{"formula": "gas-phase dissociative ionization e⁻ + AsH2(NHMe) → AsH(NHMe) + H⁺ + 2 e⁻", "xc": "r2SCAN-D4//ωB97X-D3(BJ)", "remark": "not checked against measurements", "thermodynamic threshold (T = 0 K) [eV]": 16.39}
{"formula": "gas-phase dissociative electron attachment e⁻ + Mo(MeCp)(CO)2 → Mo(CO)2⁻ + MeCp", "xc": "r2SCAN-D4//ωB97X-D3(BJ)", "remark": "not checked against measurements", "thermodynamic threshold (T = 0 K) [eV]": 2.77}
{"formula": "gas-phase dissociative electron attachment e⁻ + Si(nBu)Cl3 → Si(nBu)Cl2⁻ + Cl", "xc": "ωB97M-V//ωB97X-D3(BJ)", "remark": "not checked against measurements", "thermodynamic threshold (T = 0 K) [eV]": 2.56}
{"formula": "gas-phase electron-impact dissociative ionization ScH2(OH) + e⁻ → H⁺ + ScH(OH) + 2e⁻", "xc": "r2SCAN-D4//ωB97X-D3(BJ)", "remark": "not checked against measurements", "thermodynamic threshold (T = 0 K) [eV]": 16.56}
{"formula": "electron-impact cracking of CH2Cl gas to CH2⁺ + Cl + 2e⁻", "xc": "CCSD(T)//ωB97X-D3(BJ)", "remark": "not checked against measurements", "thermodynamic threshold (T = 0 K) [eV]": 14.33}
{"formula": "the gas-phase dissociative ionization e⁻ + AcOnBu → CH3CH2CH2CHOC(O)CH3 + H⁺ + 2 e⁻", "case": "parent molecule: butyl acetate", "xc": "ωB97M-V//ωB97X-D3(BJ)", "thermodynamic threshold (T = 0 K) [eV]": 17.58}
{"formula": "the gas-phase ion-pair formation e⁻ + COBr2 → COBr⁺ + Br⁻ + e⁻", "xc": "CCSD(T)//ωB97X-D3(BJ)", "remark": "not checked against measurements", "thermodynamic threshold (T = 0 K) [eV]": 7.36}
{"formula": "F⁻ formation from gaseous SiFI3 by electron-induced ion-pair dissociation, leaving SiI3⁺", "xc": "ωB97M-V//ωB97X-D3(BJ)", "remark": "not checked against measurements", "thermodynamic threshold (T = 0 K) [eV]": 10.07}